First-principles data

- Ni<sub>2</sub>CoSi in P4/mmm: r²SCAN bulk elastic modulus 232 GPa
- MoB<sub>2</sub>O<sub>6</sub> in Pmn2<sub>1</sub>: r²SCAN+U bulk elastic modulus 29 GPa
- YZr<sub>3</sub>N<sub>4</sub> in R-3m: r²SCAN bulk elastic modulus 238 GPa
- TaMoSe<sub>2</sub>S<sub>2</sub> in P2/c: r²SCAN bulk elastic modulus 37 GPa
- MgNb12PbSi4C6 in P-6: r²SCAN bulk elastic modulus 185 GPa
- tetragonal MnFeAs in P4/nmm: r²SCAN bulk elastic modulus 97 GPa
- low-temperature germanium disulphide in Fdd2: r²SCAN+rVV10 bulk elastic modulus 23 GPa; vs experimental value: GeS2 (amorphous): bulk modulus = 13.5 GPa
- Cu<sub>2</sub>ReCl<sub>6</sub> in P-3: r²SCAN bulk elastic modulus 12 GPa
- La<sub>7</sub>Al<sub>4</sub>B<sub>36</sub> in I4/mmm: r²SCAN bulk elastic modulus 156 GPa
- Cu<sub>3</sub>Ti<sub>4</sub>Te<sub>8</sub> in P-3m1: r²SCAN bulk elastic modulus 63 GPa
- Ba<sub>3</sub>O<sub>2</sub> in I4<sub>1</sub>md: r²SCAN+rVV10 bulk elastic modulus 20 GPa
- Nb<sub>8</sub>Co<sub>2</sub>Al<sub>9</sub> in P-6m2: r²SCAN bulk elastic modulus 165 GPa
- Ti3Ni12Al in Im-3m: r²SCAN bulk elastic modulus 211 GPa
- lepidocrocite (iron(III) oxyhydroxide) in Cmc2<sub>1</sub>: r²SCAN+U bulk elastic modulus 94 GPa; vs experimental value: FeO(OH) (phase not stated): bulk modulus = 111 GPa
- Mg3SiTe in R-3m: r²SCAN+rVV10 bulk elastic modulus 30 GPa
- Hf<sub>5</sub>NbC<sub>6</sub> in P-3m1: r²SCAN bulk elastic modulus 257 GPa
- Mg<sub>5</sub>Bi<sub>2</sub>Te<sub>2</sub> in P4<sub>2</sub>/nmc: r²SCAN+rVV10 bulk elastic modulus 37 GPa
- Ni<sub>24</sub>OsSi<sub>7</sub> in Pm-3m: GGA-PBEsol bulk elastic modulus 245 GPa
- trirhenium nonabromide (ReBr<sub>3</sub>) in R-3m: r²SCAN+rVV10 bulk elastic modulus 15 GPa
- Mg<sub>2</sub>CoNiIr<sub>2</sub> in Ama2: r²SCAN bulk elastic modulus 164 GPa
- sodium tetratitanate (Na<sub>2</sub>Ti<sub>4</sub>O<sub>9</sub>) in P-3c1: GGA-PBEsol bulk elastic modulus 105 GPa
- Cs<sub>4</sub>Zr<sub>9</sub>N<sub>12</sub> in P-3: r²SCAN+rVV10 bulk elastic modulus 20 GPa
- SO3 in P212121: r²SCAN bulk elastic modulus 9 GPa
- HfGe2 in Fddd: r²SCAN bulk elastic modulus 123 GPa
- V<sub>3</sub>Mn<sub>4</sub>Co in Im-3m: r²SCAN bulk elastic modulus 122 GPa
- zinc orthosilicate (Zn<sub>2</sub>SiO<sub>4</sub>) in Fd-3m: r²SCAN bulk elastic modulus 211 GPa
- Sc<sub>14</sub>Hf<sub>3</sub>Zn<sub>31</sub> in P3m1: r²SCAN bulk elastic modulus 89 GPa
- FeCu in Cmme: r²SCAN bulk elastic modulus 162 GPa
- Nb16Sn5C12 in P-6m2: r²SCAN+rVV10 bulk elastic modulus 207 GPa
- Nd5NSe4 in C2/m: GGA-PBEsol bulk elastic modulus 86 GPa
- AgIn<sub>2</sub>GaTe<sub>3</sub>Se<sub>2</sub> in P1: r²SCAN+rVV10 bulk elastic modulus 36 GPa
- Cu2ZnGeTe4 in I-42m: r²SCAN+rVV10 bulk elastic modulus 57 GPa